Relaxed structures from a DFT study of F on O's site next to Y on Hf's site in HfZrO4 (Pc); polar orthorhombic phase, Hf and Zr in alternate (001) planes, on the O site with 1 Hf and 2 Zr at a mean 2.11 Å

They can include metastable forms, forms that only their symmetry keeps from distorting, and reference structures, such as a clean host or a free molecule. Many lattices were held, and may come from another functional. Learned potentials proposed many of the starting structures, and made any amorphous part.

A supercell with the defect (1 F, 23 Hf, 95 O, 1 Y and 24 Zr atoms, charge -1, net moment 1 μB), relaxed in HSE06:
144
Lattice="-5.2731 -10.1022 5.0861 -5.25 5.0511 -10.1482 5.2808 -5.0511 -10.1641" pbc="T T T"
Zr -0.13 -1.199 -17.749
O -1.386 -4.86 -16.486
O -1.38 0.198 -16.462
O -0.705 -2.197 -15.943
Hf -2.444 -6.217 -15.233
Hf 0.194 -3.886 -15.232
Hf -2.434 -1.174 -15.215
O -3.844 -5.231 -13.98
O -1.188 -4.88 -13.961
O -3.805 -0.172 -13.963
O -1.177 0.175 -13.951
O -1.96 -7.251 -13.429
O -4.553 -2.875 -13.415
O 0.704 -2.877 -13.444
O -1.922 -2.185 -13.42
F -4.536 -7.904 -13.252
Zr -0.153 -6.242 -12.688
Zr -2.794 -3.885 -12.688
Zr 2.475 -3.876 -12.701
Zr -0.145 -1.194 -12.685
Zr -2.771 1.195 -12.672
Zr -2.682 -8.967 -12.625
Zr -5.573 -6.113 -12.576
O 3.792 -4.941 -11.461
O -4.026 -10.28 -11.39
O -1.379 -9.943 -11.4
O -4.01 -5.214 -11.374
O 1.198 -5.239 -11.42
O -1.405 -4.87 -11.41
O -4.026 -0.172 -11.41
O -1.392 0.181 -11.408
O -0.732 -7.267 -10.893
O 1.901 -2.854 -10.915
O -3.335 -2.837 -10.874
O -0.709 -2.192 -10.871
O -3.336 -7.922 -10.845
O -5.991 -7.232 -10.843
O -5.936 -2.137 -10.827
O -3.326 2.177 -10.84
Hf 0.203 -8.926 -10.15
Hf 0.184 -3.878 -10.156
Hf -2.452 -11.298 -10.141
Hf -5.076 -8.926 -10.127
Hf 2.816 -6.252 -10.142
Hf -2.456 -6.217 -10.149
Hf -5.05 -3.847 -10.109
Hf -2.44 -1.168 -10.148
Hf -5.071 1.173 -10.141
O -3.83 -10.283 -8.882
O -1.2 -9.917 -8.906
O -3.812 -5.224 -8.864
O 1.427 -5.243 -8.901
O -1.19 -4.871 -8.889
O -3.819 -0.185 -8.883
O -6.446 0.177 -8.874
O -1.191 0.182 -8.891
O 4.027 -4.973 -8.836
O -6.441 -4.876 -8.837
O -1.939 -12.293 -8.382
O 0.705 -7.919 -8.358
O 3.348 -7.28 -8.356
O 0.721 -2.883 -8.356
O -4.563 -7.914 -8.34
O -7.193 -7.229 -8.335
O -1.923 -7.218 -8.341
O -4.536 -2.865 -8.305
O -7.173 -2.184 -8.344
O -1.912 -2.18 -8.349
O -4.545 2.182 -8.346
Zr -0.159 -11.274 -7.631
Zr -2.785 -8.904 -7.616
Zr 2.483 -8.928 -7.613
Zr -5.416 -6.23 -7.58
Zr -0.15 -6.234 -7.605
Zr -8.043 -3.871 -7.582
Zr -2.768 -3.867 -7.589
Zr 2.493 -3.883 -7.633
Zr -5.414 -1.182 -7.595
Zr -0.14 -1.19 -7.62
Zr -2.774 1.179 -7.612
O 1.222 -10.265 -6.355
O -1.409 -9.846 -6.351
O -9.237 -5.314 -6.362
O -4.038 -10.276 -6.341
O -4.029 -5.23 -6.319
O 1.236 -5.236 -6.338
O -1.395 -4.865 -6.327
O -6.652 -4.849 -6.291
O -4.031 -0.182 -6.33
O -1.398 0.181 -6.34
O -0.773 -12.182 -5.91
O -3.357 -7.896 -5.795
O 1.913 -7.898 -5.798
O -5.991 -7.246 -5.78
O -0.706 -7.228 -5.783
O -3.335 -2.86 -5.775
O -8.571 -2.806 -5.828
O 1.915 -2.841 -5.825
O -5.954 -2.173 -5.766
O -0.711 -2.196 -5.8
O -3.362 2.191 -5.801
Y 0.104 -13.969 -5.102
Hf -2.448 -11.271 -5.11
Hf -5.08 -8.93 -5.071
Hf 0.182 -8.929 -5.08
Hf -2.435 -6.236 -5.052
Hf -5.075 -3.869 -5.061
Hf 0.2 -3.871 -5.076
Hf -2.437 -1.176 -5.071
Hf -7.725 -6.213 -5.049
O -3.858 -10.322 -3.815
O -1.263 -9.863 -3.829
O -3.815 -5.23 -3.805
O -6.426 -4.886 -3.78
O -1.184 -4.867 -3.81
O -3.834 -0.187 -3.813
O -1.194 0.177 -3.82
O -9.043 -5.202 -3.735
O -1.85 -12.413 -3.436
O -4.552 -7.94 -3.278
O -4.573 -2.874 -3.254
O 0.708 -2.869 -3.275
O -1.928 -2.189 -3.283
O -7.185 -7.235 -3.245
O -1.929 -7.218 -3.245
Zr -2.795 -8.959 -2.524
Zr -5.392 -6.267 -2.522
Zr -0.16 -6.239 -2.523
Zr -2.781 -3.869 -2.534
Zr -0.149 -1.185 -2.533
O -4.04 -10.272 -1.255
O -4.048 -5.228 -1.256
O -1.416 -4.853 -1.255
O -1.359 -9.751 -1.145
O -3.372 -7.881 -0.718
O -5.996 -7.252 -0.712
O -3.364 -2.859 -0.722
O -0.717 -2.205 -0.716
Hf -2.451 -11.26 0.003
Hf -5.082 -8.92 0.018
Hf -2.443 -6.232 0.008
O -3.84 -10.265 1.252
O -3.827 -5.221 1.255
O -4.572 -7.921 1.812
